Calculated properties

formula, symmetry, theory, remark, mixing enthalpy with respect to I-42d Al2SiS and I-42d In2SiS [meV atom⁻¹]
Al3InSi2S2, C2, LDA, doubtful: it includes the strain energy of another functional's geometry, -4.714